Computed values

| compound | system | method | remark | result |
|---|---|---|---|---|
| an O vacancy near the interface of Al2O3 on In-terminated InP(001) | 0.1 Å into the amorphous Al2O3 from interface 1, the upper cation-terminated (001) face of InP against Al2O3, at a site bonded to 1 Al + 2 In | TASK | one site in one model; one charge is only metastable; includes a wider rearrangement of the stack; a charge may be bound only by the small cell; the same calculation in HSE06 missed its lab check | defect transition level (-1/-2) above EV of InP 2.18 eV |
| In dangling bond (backed by two P and one O) with Si in place of the In near the interface of HfO2 on In-terminated InP(001) | 1.0 Å into InP from its cation-terminated (001) underside, which forms interface 2 with HfO2 | HISS | one site in one model; one charge is only metastable; the same calculation in HSE06 missed its lab check | defect transition level (+2/0) above EV of InP 1.92 eV |